First-principles data

At the r²SCAN+rVV10 level, a free-standing (110) film of 5 cation layers cut from polar orthorhombic (Pmn21) HfO2 (indexed on a 3.4 × 5.1 × 3.8 Å cell, with 2 × (O replaced by 2 F) on each face per 47 Å² cell) (remark: not checked against measurements; the k-mesh can miss a band edge) shows an average bulk-based EA of the two surfaces of 4.39 eV.
At the r²SCAN+rVV10 level, a free-standing (110) film of 8 cation layers cut from monoclinic (P21/c) ZrO2 (bare) (remark: not checked against measurements; the k-mesh can miss a band edge) shows an average bulk-based EA of the two surfaces of 1.94 eV.
At the one-shot HSE06 on r²SCAN+rVV10 orbitals and geometries level, a freestanding Hf0.5Zr0.5O2 membrane with (001) faces and 5 cation layers, derived from the centrosymmetric Pbcn polymorph (indexed on a 5.0 × 5.7 × 5.2 Å cell, Hf and Zr in alternate planes, bare) (remark: not checked against measurements; the k-mesh can miss a band edge) shows an average bulk-based EA of the two surfaces of 1.92 eV.
According to HSE06 on r²SCAN+rVV10 geometries, a free-standing (112) film of 6 cation layers cut from anatase (I41/amd) TiO2 (with 1 × (3 O replaced by 2 N) on each face per 29 Å² cell) (remark: not checked against measurements; the k-mesh can miss a band edge) has an average bulk-based EA of the two surfaces of 4.11 eV.